transition-state theory on optB88-vdW//r2SCAN+rVV10 (no better than guessing on published processes) gives the initial uptake of (1-ethyl-1,4-cyclohexadiene)(ethylbenzene)ruthenium with no inhibitor on bare Ru(0001) versus AlN(0001), with NH2 on three in four of the top Al atoms and NH3 on the rest (precursor at 10 Pa) (remark: r2SCAN+rVV10 missed its lab check on sticking probabilities; first steps on ideal surfaces, not a film's selectivity; this approach missed its lab check on selectivity; uptake on AlN is rough; uptake on Ru(0001) may be too high) a log10 of the ratio of the uptake rate on Ru(0001) to that on AlN at 150 °C of 20.7, a log10 of the ratio of the uptake rate on Ru(0001) to that on AlN at 250 °C of 18.2 and a log10 of the ratio of the uptake rate on Ru(0001) to that on AlN at 350 °C of 16.5.